First-principles data

With DFT-r2SCAN, we obtain for Sc5As4Te (space group Immm) a modulus of elasticity in shear of 59 GPa and a Young's modulus of 143 GPa.
Calculations on Nb2AuAl3 (space group P63/mmc) with DFT-r2SCAN yield a ρ of 8.03 g/cm3, a signed distance to the hull of all other phases (positive above) of -84 meV/atom, a cohesive energy per atom of 5.03 eV atom⁻¹ and a DOS at EF of 0.28 per eV per atom.
With DFT-r2SCAN, we obtain for Pr3GaSe2 (space group Immm) a modulus of elasticity in shear of 39 GPa and a Young's modulus of 98 GPa.
With r2SCAN+rVV10, we obtain for In4Se3 (space group Pnnm) an electron band mass of 0.17 m_0.
Calculations on ordered Hf0.75Ti0.25O2 (space group Fmm2) with DFT-r2SCAN yield an E_form of -3.65 eV atom⁻¹.
Calculations on hcp niobium (no spin) with DFT-r2SCAN yield an E_form of 0.31 eV atom⁻¹.
Calculations on sphalerite zinc telluride with r2SCANh yield an electronic contribution to the dielectric constant of 7.38, a lowest optical phonon frequency ω_opt(Γ) of 177 cm^-1 and a top of the phonon spectrum at Γ with the LO–TO correction applied of 206 cm^-1. Measurements on it find an electronic permittivity of 7.3 (optical dielectric constant).
Calculations on Zn3SeS2 (space group Cc) with r2SCANh, of the electrons alone, at long wavelengths yield a n_max − n_min of 0.002 and a refractive index of 2.340.